Calculated properties

Task: estimate the optB88-vdW//r²SCAN+rVV10 result for the reaction O-H* + Mo(NMe2)4 → O-Mo(NMe2)3* + HNMe2 (Mo(NMe2)4 = tetrakis(dimethylamido)molybdenum) on OH-terminated amorphous HfO2 (6.7 OH nm⁻²) (cell footprint 1.19 nm²) (remark: not checked against measurements; one patch of a glass that a learned potential made; the path was followed in a higher electronic state).
Answer: reaction energy (from the separated reactants to the adsorbed products) -1.99 eV and desorption energy of the gaseous product 0.91 eV